DFT results

SevenNet-l3i5 (machine-learned potential) predicts that a freestanding sheet of Mo4TeSeS6 has a mixing enthalpy ΔH_mix with respect to Mo2SeS3 and Mo2TeS3 in the same 2D structure of 1.953 meV atom⁻¹.